Simulation summary

Crystal  Symmetry  Theory  Volume [Å^3/atom]
TiW  R-3m  PET-OMat-S (machine-learned potential)  16.6